First-principles data

crystal & space group & theory & result \\
\hline
Y4Ni2Ge4Bi & C2/m & DFT (r2SCAN) & ħω_p (intraband, unscreened) 2.46 eV; minimum principal-axis bare plasma energy ħω_p,min 2.36 eV; lowest plasmon energy 15.26 eV; opaque-surface solar absorptance α$_{sol}$ 46 %; fraction of daylight transmitted by a 10-nm-thick film 27 %; energy width ΔE of the hyperbolic window 0.00 eV \\
Sn$_3$AlY$_4$ & No. 25 & DFT (r2SCAN) & ħω_p (intraband, unscreened) 3.17 eV; minimum principal-axis bare plasma energy ħω_p,min 1.87 eV; lowest plasmon energy 13.61 eV; opaque-surface solar absorptance α$_{sol}$ 53 %; fraction of daylight transmitted by a 10-nm-thick film 30 %; energy width ΔE of the hyperbolic window 0.00 eV \\
NiSiAsP$_2$ & No. 8 & DFT (r2SCAN) & ħω_p (intraband, unscreened) 4.14 eV; minimum principal-axis bare plasma energy ħω_p,min 3.78 eV; lowest plasmon energy 19.63 eV; opaque-surface solar absorptance α$_{sol}$ 54 %; fraction of daylight transmitted by a 10-nm-thick film 28 %; energy width ΔE of the hyperbolic window 0.00 eV \\
AlAu$_2$Mg$_8$ & No. 44 & DFT (r2SCAN) & ħω_p (intraband, unscreened) 5.59 eV; minimum principal-axis bare plasma energy ħω_p,min 5.35 eV; lowest plasmon energy 11.26 eV; plasmonic quality factor −ε$_1$/ε$_2$ at 633 nm 0.46; opaque-surface solar absorptance α$_{sol}$ 27 %; fraction of daylight transmitted by a 10-nm-thick film 14 % \\
In$_2$CuRh$_4$Ni & No. 123 & DFT (r2SCAN) & ħω_p (intraband, unscreened) 4.56 eV; minimum principal-axis bare plasma energy ħω_p,min 4.50 eV; plasmonic quality factor −ε$_1$/ε$_2$ at 633 nm 0.23; opaque-surface solar absorptance α$_{sol}$ 38 %; fraction of daylight transmitted by a 10-nm-thick film 22 %; energy width ΔE of the hyperbolic window 0.00 eV \\
AlMg$_{11}$La & No. 12 & DFT (r2SCAN) & ħω_p (intraband, unscreened) 4.29 eV; minimum principal-axis bare plasma energy ħω_p,min 3.63 eV; lowest plasmon energy 11.10 eV; plasmonic quality factor −ε$_1$/ε$_2$ at 633 nm 1.1; opaque-surface solar absorptance α$_{sol}$ 24 %; fraction of daylight transmitted by a 10-nm-thick film 20 % \\
RuRh2Pd2 & P-3m1 & DFT (r2SCAN) & ħω_p (intraband, unscreened) 6.93 eV; minimum principal-axis bare plasma energy ħω_p,min 4.99 eV; lowest plasmon energy 8.91 eV; plasmonic quality factor −ε$_1$/ε$_2$ at 633 nm 1.1; opaque-surface solar absorptance α$_{sol}$ 19 %; fraction of daylight transmitted by a 10-nm-thick film 12 % \\
Ti$_4$SiN$_3$ & No. 194 & DFT (r2SCAN) & ħω_p (intraband, unscreened) 4.32 eV; minimum principal-axis bare plasma energy ħω_p,min 4.26 eV; lowest plasmon energy 14.20 eV; plasmonic quality factor −ε$_1$/ε$_2$ at 633 nm 0.47; opaque-surface solar absorptance α$_{sol}$ 35 %; fraction of daylight transmitted by a 10-nm-thick film 23 % \\
Zn$_9$Rh$_2$Ca & No. 141 & DFT (r2SCAN) & ħω_p (intraband, unscreened) 3.74 eV; minimum principal-axis bare plasma energy ħω_p,min 3.63 eV; lowest plasmon energy 12.67 eV; plasmonic quality factor −ε$_1$/ε$_2$ at 633 nm 0.54; opaque-surface solar absorptance α$_{sol}$ 31 %; fraction of daylight transmitted by a 10-nm-thick film 25 % \\
Ga$_2$Zn$_2$ScTh & No. 164 & DFT (r2SCAN) & ħω_p (intraband, unscreened) 3.57 eV; minimum principal-axis bare plasma energy ħω_p,min 3.06 eV; lowest plasmon energy 14.14 eV; plasmonic quality factor −ε$_1$/ε$_2$ at 633 nm 0.06; opaque-surface solar absorptance α$_{sol}$ 44 %; fraction of daylight transmitted by a 10-nm-thick film 24 % \\
Ag$_3$MgSr$_2$Sb$_4$ & No. 115 & r2SCAN+rVV10 & ħω_p (intraband, unscreened) 4.32 eV; minimum principal-axis bare plasma energy ħω_p,min 0.35 eV; lowest plasmon energy 11.94 eV; opaque-surface solar absorptance α$_{sol}$ 53 %; fraction of daylight transmitted by a 10-nm-thick film 31 %; energy width ΔE of the hyperbolic window 0.98 eV \\
Ga$_2$Ni$_5$Te$_4$ & No. 164 & r2SCAN+rVV10 & ħω_p (intraband, unscreened) 4.46 eV; minimum principal-axis bare plasma energy ħω_p,min 2.91 eV; lowest plasmon energy 17.63 eV; plasmonic quality factor −ε$_1$/ε$_2$ at 633 nm 0.20; opaque-surface solar absorptance α$_{sol}$ 38 %; fraction of daylight transmitted by a 10-nm-thick film 31 % \\
Ta6Mo & I4/mmm & DFT (r2SCAN) & ħω_p (intraband, unscreened) 7.48 eV; minimum principal-axis bare plasma energy ħω_p,min 6.39 eV; lowest plasmon energy 22.50 eV; plasmonic quality factor −ε$_1$/ε$_2$ at 633 nm 0.06; opaque-surface solar absorptance α$_{sol}$ 34 %; fraction of daylight transmitted by a 10-nm-thick film 31 % \\
InPt$_6$Pd & No. 123 & DFT (r2SCAN) & ħω_p (intraband, unscreened) 5.60 eV; minimum principal-axis bare plasma energy ħω_p,min 5.34 eV; plasmonic quality factor −ε$_1$/ε$_2$ at 633 nm 0.70; opaque-surface solar absorptance α$_{sol}$ 27 %; fraction of daylight transmitted by a 10-nm-thick film 21 %; energy width ΔE of the hyperbolic window 0.00 eV \\
AgY$_2$Se & No. 63 & DFT (r2SCAN) & ħω_p (intraband, unscreened) 3.10 eV; minimum principal-axis bare plasma energy ħω_p,min 1.92 eV; lowest plasmon energy 12.16 eV; plasmonic quality factor −ε$_1$/ε$_2$ at 633 nm 0.74; opaque-surface solar absorptance α$_{sol}$ 45 %; fraction of daylight transmitted by a 10-nm-thick film 58 % \\
GdB$_2$ & No. 191 & DFT (r2SCAN) & ħω_p (intraband, unscreened) 5.07 eV; minimum principal-axis bare plasma energy ħω_p,min 4.94 eV; lowest plasmon energy 17.25 eV; opaque-surface solar absorptance α$_{sol}$ 55 %; fraction of daylight transmitted by a 10-nm-thick film 40 %; energy width ΔE of the hyperbolic window 0.00 eV \\
Rh2CdIn & Fm-3m & DFT (r2SCAN) & ħω_p (intraband, unscreened) 5.29 eV; lowest plasmon energy 11.87 eV; plasmonic quality factor −ε$_1$/ε$_2$ at 633 nm 0.18; opaque-surface solar absorptance α$_{sol}$ 43 %; fraction of daylight transmitted by a 10-nm-thick film 28 %; mean ε2 over 800–2500 nm (interband only, no Drude term) 19 \\
Ti5TaSn2 & P-4m2 & DFT (r2SCAN) & ħω_p (intraband, unscreened) 2.78 eV; minimum principal-axis bare plasma energy ħω_p,min 2.70 eV; lowest plasmon energy 17.11 eV; plasmonic quality factor −ε$_1$/ε$_2$ at 633 nm 0.03; opaque-surface solar absorptance α$_{sol}$ 43 %; fraction of daylight transmitted by a 10-nm-thick film 23 % \\
Ti4BN2 & Cmcm & DFT (r2SCAN) & ħω_p (intraband, unscreened) 2.88 eV; minimum principal-axis bare plasma energy ħω_p,min 2.56 eV; lowest plasmon energy 13.09 eV; opaque-surface solar absorptance α$_{sol}$ 45 %; fraction of daylight transmitted by a 10-nm-thick film 30 %; energy width ΔE of the hyperbolic window 0.00 eV \\
Ag$_3$Mg$_2$Ca$_3$ & No. 193 & DFT (r2SCAN) & ħω_p (intraband, unscreened) 4.01 eV; minimum principal-axis bare plasma energy ħω_p,min 3.89 eV; lowest plasmon energy 9.28 eV; plasmonic quality factor −ε$_1$/ε$_2$ at 633 nm 1.4; opaque-surface solar absorptance α$_{sol}$ 25 %; fraction of daylight transmitted by a 10-nm-thick film 41 % \\
La2ScPd3Ge4 & P-4m2 & DFT (r2SCAN) & ħω_p (intraband, unscreened) 3.47 eV; minimum principal-axis bare plasma energy ħω_p,min 1.62 eV; lowest plasmon energy 13.73 eV; opaque-surface solar absorptance α$_{sol}$ 46 %; fraction of daylight transmitted by a 10-nm-thick film 30 %; energy width ΔE of the hyperbolic window 0.00 eV \\
Au$_2$AgCu & No. 123 & DFT (r2SCAN) & ħω_p (intraband, unscreened) 8.48 eV; minimum principal-axis bare plasma energy ħω_p,min 7.68 eV; plasmonic quality factor −ε$_1$/ε$_2$ at 633 nm 2.5; opaque-surface solar absorptance α$_{sol}$ 20 %; fraction of daylight transmitted by a 10-nm-thick film 50 %; energy width ΔE of the hyperbolic window 0.00 eV \\
RhWTa$_6$ & No. 139 & DFT (r2SCAN) & ħω_p (intraband, unscreened) 5.36 eV; minimum principal-axis bare plasma energy ħω_p,min 4.24 eV; lowest plasmon energy 22.69 eV; plasmonic quality factor −ε$_1$/ε$_2$ at 633 nm 0.18; opaque-surface solar absorptance α$_{sol}$ 36 %; fraction of daylight transmitted by a 10-nm-thick film 19 % \\
ScCuZn2 & Fm-3m & DFT (r2SCAN) & ħω_p (intraband, unscreened) 4.86 eV; lowest plasmon energy 13.67 eV; plasmonic quality factor −ε$_1$/ε$_2$ at 633 nm 0.37; opaque-surface solar absorptance α$_{sol}$ 45 %; fraction of daylight transmitted by a 10-nm-thick film 40 %; mean ε2 over 800–2500 nm (interband only, no Drude term) 21 \\
Al$_2$PtCa & No. 160 & DFT (r2SCAN) & ħω_p (intraband, unscreened) 5.35 eV; minimum principal-axis bare plasma energy ħω_p,min 4.64 eV; lowest plasmon energy 13.72 eV; plasmonic quality factor −ε$_1$/ε$_2$ at 633 nm 0.46; opaque-surface solar absorptance α$_{sol}$ 40 %; fraction of daylight transmitted by a 10-nm-thick film 41 % \\
AlPtIrMg & No. 216 & DFT (r2SCAN) & ħω_p (intraband, unscreened) 5.51 eV; lowest plasmon energy 19.53 eV; plasmonic quality factor −ε$_1$/ε$_2$ at 633 nm 0.31; opaque-surface solar absorptance α$_{sol}$ 38 %; fraction of daylight transmitted by a 10-nm-thick film 29 %; mean ε2 over 800–2500 nm (interband only, no Drude term) 31 \\
AlAu$_4$Mg$_2$Sr & No. 166 & DFT (r2SCAN) & ħω_p (intraband, unscreened) 5.11 eV; minimum principal-axis bare plasma energy ħω_p,min 3.86 eV; plasmonic quality factor −ε$_1$/ε$_2$ at 633 nm 0.31; opaque-surface solar absorptance α$_{sol}$ 31 %; fraction of daylight transmitted by a 10-nm-thick film 20 %; energy width ΔE of the hyperbolic window 0.00 eV \\
Au$_2$Cu$_4$Sr$_3$ & No. 12 & DFT (r2SCAN) & ħω_p (intraband, unscreened) 5.03 eV; minimum principal-axis bare plasma energy ħω_p,min 4.03 eV; lowest plasmon energy 7.50 eV; plasmonic quality factor −ε$_1$/ε$_2$ at 633 nm 0.41; opaque-surface solar absorptance α$_{sol}$ 41 %; fraction of daylight transmitted by a 10-nm-thick film 41 % \\
Sn$_4$Rh$_3$Sr$_2$ & No. 69 & DFT (r2SCAN) & ħω_p (intraband, unscreened) 3.54 eV; minimum principal-axis bare plasma energy ħω_p,min 2.88 eV; lowest plasmon energy 12.39 eV; plasmonic quality factor −ε$_1$/ε$_2$ at 633 nm 0.01; opaque-surface solar absorptance α$_{sol}$ 43 %; fraction of daylight transmitted by a 10-nm-thick film 23 % \\
ZrLa$_4$As$_5$ & No. 79 & r2SCAN+rVV10 & ħω_p (intraband, unscreened) 2.79 eV; minimum principal-axis bare plasma energy ħω_p,min 2.73 eV; lowest plasmon energy 0.85 eV; width of the transparency window above the plasmon 0.00 eV; opaque-surface solar absorptance α$_{sol}$ 62 %; fraction of daylight transmitted by a 10-nm-thick film 37 % \\
Hf & No. 194 & DFT (r2SCAN) & ħω_p (intraband, unscreened) 4.44 eV; minimum principal-axis bare plasma energy ħω_p,min 3.67 eV; lowest plasmon energy 17.10 eV; plasmonic quality factor −ε$_1$/ε$_2$ at 633 nm 0.35; opaque-surface solar absorptance α$_{sol}$ 40 %; fraction of daylight transmitted by a 10-nm-thick film 32 % \\
ZrTiN & C2/m & DFT (r2SCAN) & ħω_p (intraband, unscreened) 2.99 eV; minimum principal-axis bare plasma energy ħω_p,min 2.39 eV; lowest plasmon energy 15.26 eV; opaque-surface solar absorptance α$_{sol}$ 49 %; fraction of daylight transmitted by a 10-nm-thick film 28 %; energy width ΔE of the hyperbolic window 0.00 eV \\